First-principles data

We ran MACE-MPA-0 (machine-learned potential) on Al3Si2N3O4 [I-4m2, tetragonal] and found that its formation energy is -1.40 eV/atom.
We ran optPBE-vdW on MgPd4Zn2Ga [P4/mmm] and found that its formation energy is -0.61 eV/atom.
When Pt6InAl [P4/mmm, tetragonal] is calculated with HSE06, the formation energy is -0.68 eV/atom.
When Hf4AuGeN2 [P-6m2] is calculated with WC (remark: doubtful: it includes the strain energy of another functional's geometry), the formation energy is -1.21 eV/atom.
We ran TPSS on Pt2CuGa [P4/mmm, tetragonal] and found that its formation energy is -0.51 eV/atom.
We ran MS-PBEl on Fe2In3 [P-3m1, trigonal] (remark: doubtful: it includes the strain energy of another functional's geometry) and found that its formation energy is 0.09 eV/atom.
We ran rVV10 on ZrPt2Se6 [P-3m1, trigonal] and found that its formation energy is -0.67 eV/atom.
We ran TM on Ti2AgAl3 [Cmmm, orthorhombic] and found that its formation energy is -0.34 eV/atom.
We ran r2SCAN+rVV10 on PdAlF6 [C2/m, monoclinic] and found that its formation energy is -2.52 eV/atom.
We ran r2SCAN+rVV10 on SnSiC3 [R-3m, rhombohedral] and found that its formation energy is 0.78 eV/atom.
We ran PBEsol on BSi2Sb [I-42d, tetragonal] and found that its formation energy is 0.13 eV/atom.
We ran WC on CsLiCdO2 [P3m1, trigonal] (remark: doubtful: it includes the strain energy of another functional's geometry) and found that its formation energy is -1.28 eV/atom.
When Hf3V2CN4 [P3m1] is calculated with PBEsol, the formation energy is -1.06 eV/atom.
When spinel MgGa2O4 [Fd-3m, cubic] is calculated with r2SCAN, the formation energy is -2.37 eV/atom.
When WAlSe4 [Cmmm, orthorhombic] is calculated with HSE06, the formation energy is -0.31 eV/atom.
When MoNiSn [P63/mmc, hexagonal] is calculated with LDA (remark: doubtful: it includes the strain energy of another functional's geometry), the formation energy is 0.03 eV/atom.